The band of the O-H stretch of hydrogen-bonded OH bonded to Si (the lower in wavenumber of 2 such; one mode per cell) at the reacting site after the step Ru(chd)(CO)3 → Ru(chd)(CO)2* + CO (chd = 1,3-cyclohexadiene) on α-cristobalite SiO2(101) surface with 4.9 single silanol groups per nm² (1.6 nm² cell) was studied in r²SCAN+rVV10 (remark: the product may have lower forms), where its mean bond distance of the stretching bonds equals 0.968 angstrom, its Cartesian IFC between the bonded atoms in the bond direction equals 46.4 eV/Å² and its hydrogen-bonding distance r(H···O) equals 1.94 angstrom.